First-principles data

amorphous InGaZnO<sub>4</sub>, In atom (bonded to 5 O at 2.03 to 2.54 Å), defect-free, melt-quenched sample 5 by r²SCAN (remark: such values missed their lab check, which had only other elements; a learned potential made the glass) => quadrupole coupling constant C_Q of ¹¹⁵In 189 MHz, electric-field-gradient (EFG) asymmetry η 0.37
alpha-quartz O<sub>2</sub>Si in P3<sub>2</sub>21, tin-for-silicon substitution, spin magnetic moments of 0 and 1 μB in charge states 0 and -1, respectively by r²SCAN (remark: the same atoms are lower as another defect) => configuration-coordinate difference ΔQ between the q = 0 and q = -1 equilibrium geometries 6.21 amu^½ Å, max. atomic displacement, 0/-1 0.78 angstrom
reaction Ru(cymene)(tmm)(g) + 4 CH3CH2OH(g) → Ru(s) + 4 CH3CHO(g) + 7 C2H4(g), cymene: p-cymene, tmm: trimethylenemethane by rev-vdW-DF2 (remark: this method missed its lab check, putting depositions too far uphill) => reaction energy from total electronic energies 5.64 eV, reaction free energy at 200 °C with each gas at 1 bar -0.05 eV, reaction free energy at 300 °C with each gas at 1 bar -1.07 eV, reaction free energy at 400 °C with each gas at 1 bar -2.08 eV
hydroxylated m-HfO<sub>2</sub>(-111) slab with 2.3 singly coordinated and 2.3 bridge-bonded OH groups per nm² of surface, Zr atom (in C6H18N3Zr; bonded to 3 N, and to 2 O of the surface) of reacted Zr(NMe2)4 (split into C6H18N3Zr (on Hf and O) and C2H7N (with H from the slab, with no bond to the surface)), surface coverage 0.76 nm⁻² by PBEsol ΔSCF on r2SCAN+rVV10 geometries (remark: its lab check passed, but had no case like this; its calibration, in a metal, may not carry over; other products may be lower; less sure for a transition metal in a compound) => Zr 3d5/2 XPS binding energy referred to the vacuum level of the surface before adsorption and calibrated to a single measured peak 185.46 eV